DFT results

A neutral vacancy on the nitrogen sublattice in AgRuLa<sub>2</sub>N (space group #123) (μ_N at the N-rich limit) was studied in r2SCAN, where its formation energy without structural relaxation equals 3.95 eV and its change in total magnetic moment equals 0.0 μ_B.
A neutral vacancy on the palladium sublattice in ZnPd<sub>5</sub>Se (space group #123) (Wyckoff 4i, x = 0, y = 0.5, z = 0.27, palladium-rich growth) was studied in r2SCAN, where its formation energy without structural relaxation equals 0.93 eV and its change in total magnetic moment equals 0.0 μ_B.
Within r²SCAN+rVV10, a neutral vacancy on the magnesium sublattice in Bi<sub>4</sub>Ni<sub>2</sub>Mg (space group #63) (μ_Mg at the Mg-rich limit) is found to have a formation energy without structural relaxation of 1.41 eV and a change in total magnetic moment of 0.0 μ_B.
Within r2SCAN, a neutral vacancy on the aluminum sublattice in delafossite AlAgO<sub>2</sub> (space group #166) (μ_Al at the Al-rich limit) is found to have a formation energy without structural relaxation of 12.93 eV and a change in total magnetic moment of 2.9 μ_B.
A neutral vacancy on the phosphorus sublattice in paraelectric Sn<sub>2</sub>P<sub>2</sub>S<sub>6</sub> (μ_P at the P-rich limit) was studied in r2SCAN (remark: Another defect let the crystal relax to a form that is 5 meV per atom lower, so the crystal is unstable at 0 K, and these numbers are for the undistorted form), where its formation energy without structural relaxation equals 6.58 eV and its change in total magnetic moment equals 1 μ_B.
A neutral vacancy on the niobium sublattice in Cr<sub>3</sub>Nb<sub>3</sub>N (space group #227) (μ_Nb at the Nb-rich limit) was studied in r2SCAN, where its formation energy without structural relaxation equals 4.27 eV and its change in total magnetic moment equals -0.4 μ_B.
A neutral vacancy on the copper sublattice in Cu<sub>2</sub>La<sub>6</sub>C (space group #14) (μ_Cu at the Cu-rich limit) was studied in r2SCAN, where its formation energy without structural relaxation equals 0.75 eV.
Within r2SCAN, a neutral Ca vacancy in Ca6AgAu2 (space group Immm) (site 8l at 0 0.19 0.25, Ca-rich) is found to have a formation energy without structural relaxation of 1.44 eV and a change in total magnetic moment of 0.0 μ_B.
Within r2SCAN, a neutral vacancy on the lithium sublattice in Pb<sub>3</sub>Li<sub>8</sub> (space group #166) (Wyckoff position 6c at (0, 0, 0.27), Li-rich limit) is found to have a formation energy without structural relaxation of 1.06 eV.
A neutral vacancy on the gadolinium sublattice in Ga<sub>6</sub>Gd (space group #125) (μ_Gd at the Gd-rich limit) was studied in r2SCAN, where its formation energy without structural relaxation equals 3.52 eV and its change in total magnetic moment equals 7.1 μ_B.
A neutral vacancy on the boron sublattice in Ir<sub>5</sub>VSc<sub>2</sub>B<sub>2</sub> (space group #127) (μ_B at the B-rich limit) was studied in r2SCAN, where its formation energy without structural relaxation equals 0.71 eV and its change in total magnetic moment equals 0.0 μ_B.
Within r2SCAN, a neutral vacancy on the iron sublattice in FeHoC<sub>2</sub> (space group #38) (μ_Fe at the Fe-rich limit) is found to have a formation energy without structural relaxation of 1.66 eV and a net magnetic moment change without the 4f contribution of 1.6 μ_B.
Within r2SCAN, a neutral vacancy on the ruthenium sublattice in RuMn<sub>2</sub>Si (space group #216) (μ_Ru at the Ru-rich limit) is found to have a formation energy without structural relaxation of 1.98 eV and a change in total magnetic moment of 4.4 μ_B.
A neutral vacancy on the copper sublattice in SnCu<sub>4</sub>Sc (space group #216) (μ_Cu at the Cu-rich limit) was studied in r2SCAN, where its formation energy without structural relaxation equals 0.50 eV and its change in total magnetic moment equals 0.0 μ_B.
Within r2SCAN, a neutral vacancy on the neodymium sublattice in Nd<sub>2</sub>BaO<sub>4</sub> (space group #62) (Wyckoff position 4c at (0.08, 0.25, 0.39), Nd-rich limit) is found to have a formation energy without structural relaxation of 14.15 eV and a net magnetic moment change without the 4f contribution of 1 μ_B.
A neutral vacancy on the copper sublattice in C<sub>14</sub>H<sub>8</sub>Cu<sub>2</sub>N<sub>6</sub>O (space group #15) (μ_Cu at the Cu-rich limit) was studied in r²SCAN+rVV10, where its formation energy without structural relaxation equals 2.92 eV.